Calculated properties

rock-salt ScAs (Fm-3m), (111) surface, ending in half a plane of As over Sc | r2SCAN meta-GGA | work function 5.45 eV
Mo<sub>6</sub>SbS<sub>8</sub>(01-12) slab (R-3, #148), top layer S, then half a layer of S and Mo | r2SCAN meta-GGA | work function 5.19 eV
Ca5MgZn2 (I4/mcm), (110) surface, ending in 2 Ca over Ca2Mg2 | r2SCAN meta-GGA | work function 3.06 eV
Au<sub>2</sub>AgCuMg<sub>2</sub>Sc<sub>2</sub>(101) slab (P-4m2, #115), top layer 2 Mg, then 2 Au | r2SCAN meta-GGA | work function 3.47 eV
IrMoTa<sub>6</sub>(101) slab (I4/mmm, #139), top layer Ta, then Ta and Mo | r2SCAN meta-GGA | work function 3.81 eV
C14 Fe<sub>2</sub>Hf(0001) slab (P6<sub>3</sub>/mmc, #194), top layer 3 Fe, then Hf | r2SCAN meta-GGA | work function 4.34 eV
Sc<sub>4</sub>GeTe<sub>4</sub>(101) slab (C2/m, #12), top layer Sc<sub>4</sub>GeTe<sub>4</sub>, then Sc<sub>4</sub>GeTe<sub>4</sub> | r2SCAN+rVV10 | work function 4.64 eV
ZnAg<sub>2</sub>Ca<sub>3</sub>(103) slab (P4/mmm, #123), top layer ZnAg2Ca3, then ZnAg2Ca3 | r2SCAN meta-GGA | work function 2.90 eV
BaGaN (C2/m), (001) surface, ending in N over N | r2SCAN meta-GGA | work function 3.66 eV
PbYb<sub>2</sub>(10-10) slab (P6<sub>3</sub>/mmc, #194), top layer half a layer of Yb, then YbPb | r2SCAN meta-GGA | work function 3.12 eV
Ga<sub>3</sub>Co<sub>2</sub>La<sub>3</sub>(100) slab (C2/m, #12), top layer LaGa, then Ga | r2SCAN meta-GGA | work function 2.95 eV
Ba2Ir2InSn3 (Cm), (100) surface, ending in Ba over 2 Sn | r2SCAN meta-GGA | work function 2.01 eV
In5IrPr (P4/mmm), (001) surface plane, terminated by PrIn over 2 In | r2SCAN meta-GGA | work function 3.40 eV
Y6BSe3S2 (C2/m), (010) surface, ending in SeS over 2 Y | r2SCAN meta-GGA | work function 2.49 eV
IrMnZr(001) slab (Imma, #74), top layer Zr, then 2 Ir and Zr | r2SCAN meta-GGA | work function 3.45 eV
Mn<sub>13</sub>Si<sub>3</sub>(101) slab (P4mm, #99), top layer Mn<sub>6</sub>Si<sub>2</sub>, then Mn<sub>7</sub>Si | r2SCAN meta-GGA | work function 4.49 eV
GaTi<sub>3</sub>C(001) slab (Cmcm, #63), top layer Ti, then C | r2SCAN meta-GGA | work function 3.77 eV
corundum-type Ti2O3 (R-3c), (0001) surface, ending in Ti over 3 O | r2SCAN meta-GGA | work function 3.37 eV; vs lab value: Ti2O3 (R-3c): work function = 3.9 eV (single crystal, (10-12) face, UHV cleaved)
Ni<sub>2</sub>SrGe<sub>2</sub>(001) slab (I4/mmm, #139), top layer Sr, then Ge | r2SCAN meta-GGA | work function 2.58 eV
Ta(001) slab (P-42<sub>1</sub>m, #113), top layer 4 Ta, then 11 Ta | r2SCAN meta-GGA | work function 3.72 eV; vs lab value: Ta (Im-3m): work function = 4.15 eV (single crystal, (001) face)
SnCuRhHf(100) slab (F-43m, #216), top layer HfSn, then RhCu | r2SCAN meta-GGA | work function 3.61 eV
In<sub>6</sub>Ni<sub>3</sub>La(011) slab (Pmmn, #59), top layer La, then In | r2SCAN meta-GGA | work function 3.62 eV
CuNi<sub>3</sub>(100) slab (C2/m, #12), top layer 2 Ni, then NiCu | r2SCAN meta-GGA | work function 4.86 eV
W<sub>3</sub>Ti(111) slab (Fm-3m, #225), top layer W, then W and W | r2SCAN meta-GGA | work function 4.31 eV